Computed values

PBEsol predicts that MgSe2 in R-3m (+3.6% biaxial strain in the (0001) plane, other dimensions held) (remark: without LO-TO splitting) has a highest zone-center phonon of 262 cm-1.